the gas-phase reaction CH3C(CH3)NH → CH3C(CH3)N + H; a collision-limit estimate on r2SCAN-D4//PBE0-D3(BJ) with Lindemann falloff (remark: not checked against measurements); lg(k_upper / s⁻¹) at 300 °C, 100 Pa of N₂: -16.1
the gas-phase reaction Al(dmap)Cl2 → Al(CH3NCH2CH(CH3)O)Cl2 + CH3, dmap: 1-dimethylamino-2-propoxide; a collision-limit estimate on PBE0-D3(BJ) with Lindemann falloff (remark: not checked against measurements); lg(k_upper / s⁻¹) at 300 °C, 100 Pa of N₂: -8.9
gas-phase reaction MoF4 → MoF3 + F; a collision-limit estimate on PBE0-D3(BJ) with Lindemann falloff (remark: not checked against measurements); lg(k_upper / s⁻¹) at 300 °C, 100 Pa of N₂: -22.8
gas-phase reaction Al(MeCp)Cl2 → Al(MeCp)Cl + Cl; a collision-limit estimate on ωB97M-V//PBE0-D3(BJ) with Lindemann falloff (remark: not checked against measurements); lg(k_upper / s⁻¹) at 300 °C, 100 Pa of N₂: -26.9
gas-phase reaction Ni(dmap)2 → Ni(CH3NCH2CH(CH3)O)(dmap) + CH3, dmap: 1-dimethylamino-2-propoxide; a collision-limit estimate on ωB97M(2)//PBE0-D3(BJ) with Lindemann falloff (remark: not checked against measurements; a ground state's spin is unsure); lg(k_upper / s⁻¹) at 300 °C, 100 Pa of N₂: -6.0
gas-phase reaction BH2F → BHF + H; a collision-limit estimate on ωB97M(2)//PBE0-D3(BJ) with Lindemann falloff (remark: not checked against measurements); lg(k_upper / s⁻¹) at 300 °C, 100 Pa of N₂: -28.0
gas-phase reaction Rh(C2H4)2(acac) → Rh(C2H4)2 + acac, acac: acetylacetonate; a collision-limit estimate on CCSD(T)//PBE0-D3(BJ) with Lindemann falloff (remark: not checked against measurements); lg(k_upper / s⁻¹) at 300 °C, 100 Pa of N₂: -13.3
gas-phase reaction Al(C2H5)2I → Al(C2H5)I + C2H5; a collision-limit estimate on CCSD(T)//PBE0-D3(BJ) with Lindemann falloff (remark: not checked against measurements); lg(k_upper / s⁻¹) at 300 °C, 100 Pa of N₂: -8.3
the gas-phase reaction CO2 → CO + O; a collision-limit estimate on r2SCAN-D4//PBE0-D3(BJ) with Lindemann falloff (remark: not checked against measurements; the products need a change of spin); lg(k_upper / s⁻¹) at 300 °C, 100 Pa of N₂: -41.0
gas-phase reaction IrF6 → IrF5 + F; a collision-limit estimate on PBE0-D3(BJ) with Lindemann falloff (remark: not checked against measurements); lg(k_upper / s⁻¹) at 300 °C, 100 Pa of N₂: -9.2
gas-phase reaction Ru(acac)3 → Ru(acac)2 + acac, acac: acetylacetonate; a collision-limit estimate on r2SCAN-D4//PBE0-D3(BJ) with Lindemann falloff (remark: not checked against measurements); lg(k_upper / s⁻¹) at 300 °C, 100 Pa of N₂: -8.1
the gas-phase reaction CH3NNH → CH3NN + H; a collision-limit estimate on ωB97M-V//PBE0-D3(BJ) with Lindemann falloff (remark: not checked against measurements); lg(k_upper / s⁻¹) at 300 °C, 100 Pa of N₂: -9.9
gas-phase reaction SiHF3 → SiF3 + H; a collision-limit estimate on r2SCAN-D4//PBE0-D3(BJ) with Lindemann falloff (remark: not checked against measurements); lg(k_upper / s⁻¹) at 300 °C, 100 Pa of N₂: -21.0
gas-phase reaction CH3CH2I → C2H5 + I; a collision-limit estimate on ωB97M(2)//PBE0-D3(BJ) with Lindemann falloff (remark: not checked against measurements); lg(k_upper / s⁻¹) at 300 °C, 100 Pa of N₂: -6.0
gas-phase reaction Al(CH3)BrCl → Al(CH3)Cl + Br; a collision-limit estimate on PBE0-D3(BJ) with Lindemann falloff (remark: not checked against measurements); lg(k_upper / s⁻¹) at 300 °C, 100 Pa of N₂: -21.4
gas-phase reaction Al(CH3)ClF → AlF + CH3Cl; transition-state theory on ωB97M(2)//PBE0-D3(BJ) with Lindemann falloff (remark: the same calculation in ωB97M-V missed its lab check on main-group rates; the program warned about an electronic state; a bond opens before this saddle, over an unknown barrier); lg(k_upper / s⁻¹) at 300 °C, 100 Pa of N₂: -26.7
gas-phase reaction SiH3N(C(CH3)(NCH3))(CH3) → HMe-amd + SiH2, HMe-amd: N,N'-dimethylacetamidine; transition-state theory on CCSD(T)//PBE0-D3(BJ) with Lindemann falloff (remark: the same calculation in ωB97M-V missed its lab check on main-group rates; the saddle lies below the separated products); lg(k_upper / s⁻¹) at 300 °C, 100 Pa of N₂: -6.5
gas-phase reaction WOBr2 → WBr2 + O; a collision-limit estimate on r2SCAN-D4//PBE0-D3(BJ) with Lindemann falloff (remark: not checked against measurements; a ground state's spin is unsure); lg(k_upper / s⁻¹) at 300 °C, 100 Pa of N₂: -53.0
gas-phase reaction SiH3Br → SiH3 + Br; a collision-limit estimate on ωB97M-V//PBE0-D3(BJ) with Lindemann falloff (remark: not checked against measurements); lg(k_upper / s⁻¹) at 300 °C, 100 Pa of N₂: -20.6
the gas-phase reaction BCl3 → BCl2 + Cl; a collision-limit estimate on CCSD(T)//PBE0-D3(BJ) with Lindemann falloff (remark: not checked against measurements); lg(k_upper / s⁻¹) at 300 °C, 100 Pa of N₂: -30.8
gas-phase reaction SiH3OH → SiH2OH + H; a collision-limit estimate on ωB97M(2)//PBE0-D3(BJ) with Lindemann falloff (remark: not checked against measurements); lg(k_upper / s⁻¹) at 300 °C, 100 Pa of N₂: -19.6
gas-phase reaction SiH3Cl → SiH3 + Cl; a collision-limit estimate on CCSD(T)//PBE0-D3(BJ) with Lindemann falloff (remark: not checked against measurements); lg(k_upper / s⁻¹) at 300 °C, 100 Pa of N₂: -26.2
gas-phase reaction AlH(CH3)Cl → Al(CH3)Cl + H; a collision-limit estimate on r2SCAN-D4//PBE0-D3(BJ) with Lindemann falloff (remark: not checked against measurements); lg(k_upper / s⁻¹) at 300 °C, 100 Pa of N₂: -14.3
gas-phase reaction Ru(EtCp)(dmpd) → Ru(dmpd) + EtCp, dmpd: 2,4-dimethylpentadienyl; a collision-limit estimate on ωB97M(2)//PBE0-D3(BJ) with Lindemann falloff (remark: not checked against measurements; far from the other functionals); lg(k_upper / s⁻¹) at 300 °C, 100 Pa of N₂: -29.5